Q: What does DFT (PBEsol) give for the (11-20) facet of hexagonal CuSrSb in P6_3/mmc, #194 (film 8.9 angstroms in thickness)?
A: The E_surf is 0.9 J m⁻².

Task: estimate the HSE06 hybrid DFT result for a 2D sheet of orthorhombic C in Fmmm, #69 (4-layer stack).
Answer: calculated Eg 0.0 eV
Experimentally, C (graphene) has a band gap of 0.5 eV (monolayer, film, epitaxial layer periodically bonded to SiC substrate, grown at 1360 C; not free-standing graphene, angle-resolved photoemission).

Q: What does DFT (PBEsol) give for a Va_Se^{0} center (site 4 of 6) in a sheet of BiSb3Se6 (20-atom supercell)?
A: The thickness between the outermost atoms is 6.859 Å, the average outward displacement of the defect's nearest neighbors is -0.131 Å and the max. displacement of host atoms is 0.259 Å.

Q: What does DFT (PBE) give for rhombohedral ZrBaPI in R3m, #160 (remark: doubtful: it includes the strain energy of another functional's geometry)?
A: The E_form is -1.1 eV per atom.